DFT results

formula; space group; system; theory; remark; result
HgO; Pm-3m; cell parameters taken from CdO; GGA-PBEsol; -; "mean density of states in a window of roughly ±0.2 eV centred on E_F 0.499 states/eV per atom; Fermi-surface average of v_F 2.057 10⁵ m/s"
TaTiSi3C5; Cm; -; r²SCAN; -; mean density of states in a window of roughly ±0.2 eV centred on E_F 0.162 states/eV per atom
Cr5Fe; Cmmm; -; r²SCAN; doubtful: two programs disagree under PBEsol; "mean density of states in a window of roughly ±0.2 eV centred on E_F 0.200 states/eV per atom; largest atomic spin magnetic moment 2.515 Bohr magnetons"
Cr2Ir; Fd-3m; -; HSE; -; mean density of states in a window of roughly ±0.2 eV centred on E_F 0.472 states/eV per atom
YSc2S3; P-3m1; -3% strain along the [11-20] axis, no transverse cell relaxation; GGA-PBEsol; -; "mean density of states in a window of roughly ±0.2 eV centred on E_F 0.444 states/eV per atom; total energy per atom referenced to zero strain 9.910 meV per atom; uniaxial stress (tension positive) -5.844 GPa"
AgAu2CuIn2; P3m1; cell parameters taken from NiAu2CuIn2; GGA-PBEsol; -; mean density of states in a window of roughly ±0.2 eV centred on E_F 0.232 states/eV per atom
Sc3CoCu2Al3; P-62m; -; GGA-PBEsol; -; mean density of states in a window of roughly ±0.2 eV centred on E_F 0.912 states/eV per atom
GeMo2C2Sn; I-4m2; -; GGA-PBEsol; -; mean density of states in a window of roughly ±0.2 eV centred on E_F 0.752 states/eV per atom
Ca2LiGa3Al4; P-4m2; cell parameters taken from Ca2CuGa3Al4; HSE; -; "mean density of states in a window of roughly ±0.2 eV centred on E_F 0.183 states/eV per atom; Hill shear modulus 44.48 GPa; isotropic Young's modulus in the Voigt–Reuss–Hill (VRH) scheme 108.5 GPa; elastic tensor component C11 112.4 GPa; elastic tensor component C12 41.77 GPa; elastic tensor component C13 31.69 GPa"
YZnAl4; F-43m; -; HSE; -; mean density of states in a window of roughly ±0.2 eV centred on E_F 0.637 states/eV per atom
Ba2OsP2; I4/mmm; pressure: 1 GPa; GGA-PBEsol; -; "mean density of states in a window of roughly ±0.2 eV centred on E_F 0.474 states/eV per atom; DOS spin polarization near E_F -33.17 %; largest atomic spin magnetic moment 0.263 Bohr magnetons"
AuS; P63/mmc; -; LDA (VWN); -; "mean density of states in a window of roughly ±0.2 eV centred on E_F 0.681 states/eV per atom; Fermi-surface average of v_F 4.818 10⁵ m/s"
Rh4Fe; R-3m; at 4 GPa; GGA-PBEsol; -; "mean density of states in a window of roughly ±0.2 eV centred on E_F 1.268 states/eV per atom; DOS spin polarization near E_F -3.47 %; largest atomic spin magnetic moment 2.504 Bohr magnetons"
Ni3AuSn2Sb; Cm; -; GGA-PBEsol; -; mean density of states in a window of roughly ±0.2 eV centred on E_F 0.475 states/eV per atom
Ir4CuPt3; Fmm2; -; BEEF-vdW; -; mean density of states in a window of roughly ±0.2 eV centred on E_F 1.362 states/eV per atom
ZrSi; Cmmm; cell parameters taken from TiSi; LDA (VWN); -; "mean density of states in a window of roughly ±0.2 eV centred on E_F 0.335 states/eV per atom; Fermi-surface average of v_F 7.583 10⁵ m/s"